Computed values

| formula | symmetry | system | theory | remark | result |
|---|---|---|---|---|---|
| pristine Si0.5Ge0.5(100) with buckled dimers in a p(2×2) arrangement | - | I atom (bonded to Si) of intact adsorbed SiH2I2, θ = 0.82 nm⁻² | r2SCAN on r2SCAN+rVV10 geometries | one random arrangement of the alloy; at best metastable, as a reacted form is lower; less sure, as electrons probably drifted into a level that the hole pulls down | q_Bader(I) with the core hole (hole charge included) 0.10 e; adsorbate's uptake of Bader electrons in response to core ionisation (overstates the charge transfer) 0.31 |
| tantalum(IV) carbide (TaC) | #225 | I bound to the C vacancy, I adjacent to 6 Ta and 12 C | DFT (r2SCAN) | - | partial charge on iodine from Bader analysis -0.57 e; I Bader volume 19.4 Å³ |